Simulation summary

DD-RSH-CAM run on cristobalite-like GeSe2 (I-42d), aluminum interstitial (Al_i) (remark: this charge state isn't settled) finished: nearest-neighbour Al–Se distance, charge state -3 = 2.30 Å
DFT-HSE06 run on 2H-MoSe2, aluminum incorporated on the molybdenum sublattice (Al_Mo) finished: nearest-neighbour Al–Se distance, charge state 0 = 2.52 Å, Δr(Al) from the lattice site, q = 0 = 0.04 Å, nearest-neighbour Al–Se distance, charge state -1 = 2.52 Å, Δr(Al) from the lattice site, q = -1 = 0.04 Å, nearest-neighbour Al–Se distance, charge state -2 = 2.49 Å, Δr(Al) from the lattice site, q = -2 = 0.05 Å